First-principles data

| crystal | space group | theory | remark | result |
|---|---|---|---|---|
| SrNiGa₃ | No. 107 | SevenNet-l3i5 (machine-learned potential) | - | C44 23.55 GPa; isotropic Poisson ratio (VRH) 0.340; longitudinal wave speed c_L in a polycrystal 3.856 km/s; aggregate shear-wave velocity V_S 1.900 km/s; θ_D from elastic constants 234.6 K |
| BeMg₃S₂Te₂ | No. 160 | PET-OMat-S (machine-learned potential) | - | C44 13.57 GPa; isotropic Poisson ratio (VRH) 0.322; longitudinal wave speed c_L in a polycrystal 4.697 km/s; aggregate shear-wave velocity V_S 2.407 km/s; θ_D from elastic constants 272.1 K |
| AuMgBi | No. 156 | r²SCAN | - | C44 -0.55 GPa |
| ordered SnCd₂Se₀.₅Te₂.₅ | No. 156 | GGA-PBEsol | - | C44 28.78 GPa; isotropic Poisson ratio (VRH) 0.315; longitudinal wave speed c_L in a polycrystal 3.479 km/s; aggregate shear-wave velocity V_S 1.808 km/s; θ_D from elastic constants 199.8 K |
| NiIn₂SnBi | No. 156 | PET-OMat-S (machine-learned potential) | - | C44 22.15 GPa; isotropic Poisson ratio (VRH) 0.359; longitudinal wave speed c_L in a polycrystal 2.894 km/s; aggregate shear-wave velocity V_S 1.356 km/s; θ_D from elastic constants 154.4 K |
| HfRh₂Ni | No. 123 | SevenNet-l3i5 (machine-learned potential) | - | C44 66.78 GPa; isotropic Poisson ratio (VRH) 0.354; longitudinal wave speed c_L in a polycrystal 4.672 km/s; aggregate shear-wave velocity V_S 2.219 km/s; θ_D from elastic constants 302.6 K |
| Sr₃YAl₈ | No. 156 | PET-OMat-S (machine-learned potential) | - | C44 39.32 GPa; isotropic Poisson ratio (VRH) 0.192; longitudinal wave speed c_L in a polycrystal 5.676 km/s; aggregate shear-wave velocity V_S 3.505 km/s; θ_D from elastic constants 405.6 K |
| FrPbF₃ | No. 161 | PET-MAD-S 1.6 (machine-learned potential) | doubtful | C44 27.95 GPa; isotropic Poisson ratio (VRH) 0.316; longitudinal wave speed c_L in a polycrystal 3.220 km/s; aggregate shear-wave velocity V_S 1.669 km/s; θ_D from elastic constants 196.0 K |
| ZrAuAl | No. 216 | LDA | - | C44 68.81 GPa; isotropic Poisson ratio (VRH) 0.307; longitudinal wave speed c_L in a polycrystal 4.985 km/s; aggregate shear-wave velocity V_S 2.633 km/s; θ_D from elastic constants 323.3 K |
| Al₃PAs₂ | No. 186 | GFN1-xTB (tight binding) | - | C44 24.90 GPa; isotropic Poisson ratio (VRH) 0.303; calculated Vickers hardness (empirical relation) 4.687 GPa; longitudinal wave speed c_L in a polycrystal 5.707 km/s; aggregate shear-wave velocity V_S 3.035 km/s; θ_D from elastic constants 363.1 K |
| Mg₄LaZn₃ | No. 123 | PET-MAD-S 1.6 (machine-learned potential) | doubtful: the cell is unstable against strain in DFT | C44 21.77 GPa; isotropic Poisson ratio (VRH) 0.407 |
| Ta₃V₃CN₂ | No. 156 | PET-OMAD-S (machine-learned potential) | - | C44 72.26 GPa; isotropic Poisson ratio (VRH) 0.322; longitudinal wave speed c_L in a polycrystal 5.696 km/s; aggregate shear-wave velocity V_S 2.921 km/s; θ_D from elastic constants 427.0 K |
| In6GaAs7 | R3m | GGA-PBEsol | - | C44 24.34 GPa; isotropic Poisson ratio (VRH) 0.292; calculated Vickers hardness (empirical relation) 4.136 GPa; longitudinal wave speed c_L in a polycrystal 4.101 km/s; aggregate shear-wave velocity V_S 2.221 km/s; θ_D from elastic constants 244.8 K |
| Sn₂PtSe₆ | No. 164 | rev-vdW-DF2 | - | C44 11.99 GPa; isotropic Poisson ratio (VRH) 0.281 |
| Ti₂MoNi | No. 123 | SevenNet-0 (machine-learned potential) | - | C44 1.21 GPa; isotropic Poisson ratio (VRH) 0.476; longitudinal wave speed c_L in a polycrystal 5.332 km/s; aggregate shear-wave velocity V_S 1.143 km/s; θ_D from elastic constants 158.1 K |
| SnSiC | No. 164 | HSE12s | - | C44 55.56 GPa; isotropic Poisson ratio (VRH) 0.218; longitudinal wave speed c_L in a polycrystal 6.543 km/s; aggregate shear-wave velocity V_S 3.929 km/s; θ_D from elastic constants 497.9 K |
| ordered Ba₀.₅Ca₀.₅AuZn | No. 164 | PET-MAD-S 1.6 (machine-learned potential) | - | C44 17.42 GPa; isotropic Poisson ratio (VRH) 0.343; longitudinal wave speed c_L in a polycrystal 2.928 km/s; aggregate shear-wave velocity V_S 1.433 km/s; θ_D from elastic constants 164.7 K |
| CsYSTe | No. 160 | PET-OMat-S (machine-learned potential) | - | C44 19.43 GPa; isotropic Poisson ratio (VRH) 0.249; longitudinal wave speed c_L in a polycrystal 3.577 km/s; aggregate shear-wave velocity V_S 2.067 km/s; θ_D from elastic constants 210.1 K |
| CsKOsO₄ | No. 82 | MACE-MPA-0 (machine-learned potential) | - | C44 1.29 GPa; isotropic Poisson ratio (VRH) 0.414; longitudinal wave speed c_L in a polycrystal 2.456 km/s; aggregate shear-wave velocity V_S 0.939 km/s; θ_D from elastic constants 106.0 K |
| Zn₂CoSn | No. 194 | MACE-MPA-0 (machine-learned potential) | - | C44 31.31 GPa; isotropic Poisson ratio (VRH) 0.354; longitudinal wave speed c_L in a polycrystal 4.351 km/s; aggregate shear-wave velocity V_S 2.066 km/s; θ_D from elastic constants 276.5 K |
| TaVSiC₃ | No. 156 | PET-OMat-S (machine-learned potential) | - | C44 37.37 GPa; isotropic Poisson ratio (VRH) 0.348; longitudinal wave speed c_L in a polycrystal 6.461 km/s; aggregate shear-wave velocity V_S 3.119 km/s; θ_D from elastic constants 454.7 K |
| TiCuAl3 | I4mm | GGA-PBEsol | - | C44 68.94 GPa; isotropic Poisson ratio (VRH) 0.328; longitudinal wave speed c_L in a polycrystal 6.293 km/s; aggregate shear-wave velocity V_S 3.186 km/s; θ_D from elastic constants 433.9 K |
| PtAu2In | P4/mmm | MACE-MPA-0 (machine-learned potential) | - | C44 27.03 GPa; isotropic Poisson ratio (VRH) 0.415; longitudinal wave speed c_L in a polycrystal 3.266 km/s; aggregate shear-wave velocity V_S 1.246 km/s; θ_D from elastic constants 160.8 K |
| Mg6Pd2Zn | P-3m1 | PET-MAD-S 1.6 (machine-learned potential) | - | C44 18.00 GPa; isotropic Poisson ratio (VRH) 0.324; longitudinal wave speed c_L in a polycrystal 4.613 km/s; aggregate shear-wave velocity V_S 2.355 km/s; θ_D from elastic constants 301.0 K |
| NaHgSbTe₄ | No. 82 | MACE-MPA-0 (machine-learned potential) | doubtful: it relaxed to a cell whose proportions differ from the given one's by over 8% | C44 6.34 GPa; isotropic Poisson ratio (VRH) 0.344; longitudinal wave speed c_L in a polycrystal 1.714 km/s; aggregate shear-wave velocity V_S 0.837 km/s; θ_D from elastic constants 81.43 K |
| Ba₂Au₂CoO₂Se₂ | No. 139 | PET-OMat-S (machine-learned potential) | - | C44 26.30 GPa; isotropic Poisson ratio (VRH) 0.329; longitudinal wave speed c_L in a polycrystal 3.471 km/s; aggregate shear-wave velocity V_S 1.752 km/s; θ_D from elastic constants 214.1 K |
| PtAl₄ | No. 166 | EAM (force field) | doubtful: it relaxed to a cell whose proportions differ from the given one's by over 8% | C44 35.30 GPa; isotropic Poisson ratio (VRH) 0.331; longitudinal wave speed c_L in a polycrystal 4.893 km/s; aggregate shear-wave velocity V_S 2.458 km/s; θ_D from elastic constants 326.9 K |
| LiTaIrIn | F-43m | GGA-PBEsol | - | C44 113.5 GPa; isotropic Poisson ratio (VRH) 0.300; longitudinal wave speed c_L in a polycrystal 4.666 km/s; aggregate shear-wave velocity V_S 2.492 km/s; θ_D from elastic constants 332.5 K |
| BeOsSn | No. 107 | MACE-MPA-0 (machine-learned potential) | - | C44 101.0 GPa; isotropic Poisson ratio (VRH) 0.319; longitudinal wave speed c_L in a polycrystal 5.277 km/s; aggregate shear-wave velocity V_S 2.722 km/s; θ_D from elastic constants 373.6 K |
| IrAuCu₂ | No. 160 | PET-OMat-S (machine-learned potential) | - | C44 45.70 GPa; isotropic Poisson ratio (VRH) 0.348; longitudinal wave speed c_L in a polycrystal 4.191 km/s; aggregate shear-wave velocity V_S 2.025 km/s; θ_D from elastic constants 279.6 K |
| RbBiIn₂I₆ | No. 146 | r²SCAN | - | C44 4.43 GPa |
| CsMgTlF₄ | No. 107 | PET-MAD-S 1.6 (machine-learned potential) | - | C44 3.72 GPa; isotropic Poisson ratio (VRH) 0.348 |